First-principles data

At the a study of an altermagnet's splitting in HSE06 (with r2SCAN's k-mesh correction) level, iron oxyfluoride (space group I4$_{1}$md, tetragonal) (remark: from a coarse k-mesh) shows a mean altermagnetic spin-splitting energy calculated with the HSE06 hybrid functional of 0.104 eV.
According to HSE06, F8 Lu2 Yb1 (space group Cm, monoclinic) has a calculated bandgap energy of 3.29 eV.
At the r2SCAN level, CrNiB (space group Pnma) shows a modulus of rigidity of 150 GPa and a tensile modulus of 363 GPa.
According to DD-RSH-CAM with spin-orbit coupling, Cs2 P1 Se5 (space group P$\bar{1}$, triclinic) has an offset of the lowest direct gap above the band gap calculated with DD-RSH-CAM of 0.12 eV.
At the r2SCAN+rVV10 level, Na2 O1 S2 V2 (space group I4/mmm, tetragonal) shows a volume per atom of 16.1 Å3/atom.
At the r2SCAN level, barium antimonate (space group P$\bar{3}$1m, trigonal) shows a ρ$_{calc}$ of 5.54 g cm⁻³, a formation energy with respect to competing phases of -156 meV per atom and an atomization energy per atom of 4.73 eV per atom.
According to r2SCAN, Os1 P1 Zr1 (space group Pnma, orthorhombic) has a smallest principal value of the plasma frequency tensor of 2.61 eV, a largest principal plasma frequency of 3.52 eV, a root mean square Fermi velocity of 3.06 10⁵ m/s, a ρλ product of 18.7 10⁻¹⁶ Ω m², a minimum ρλ over the transport axes of 14.8 10⁻¹⁶ Ω m² and a highest ρλ among the transport axes of 23.4 10⁻¹⁶ Ω m².
At the PBEsol+DMFT at 600 K with a fixed double counting level, Co1 Pd1 (space group P$\bar{6}$m2, hexagonal) (double counting: fixed, kelvin: 600) shows a minimum of the magnetic-ion character at the VBM and at the CBM (DMFT, 0 if gapless or if the gap is set by a wide band) of 0.0 %.